Simulation summary

Cu₂GaMn (Fm-3m) / SevenNet-l3i5 (machine-learned potential) / elastic constant C11: 110.7 GPa / elastic constant C12: 114.2 GPa / elastic constant C44: 56.32 GPa
L12 titanium trialuminide (Pm-3m), niobium on the titanium site (Nb_{Ti}), 1 in every 8 substituted / LDA (remark: doubtful: it includes the strain energy of another functional's geometry) / energy of substitution: 0.55 eV
3R-CuLaO₂, molybdenum on the lanthanum site (Mo_{La}), 1 in every 13 substituted / HSE06 (remark: doubtful) / computed widest DOS gap near the Fermi level EF: 2.289 eV
GaIn₄P₄Sb(100) surface (Imm2), 6.3 Å thick film / r2SCAN / avg. NN distance rNN: 2.524 Å / vertical distance between the film's topmost and bottommost nuclei: 5.199 Å / minimum nearest-neighbour distance: 2.364 Å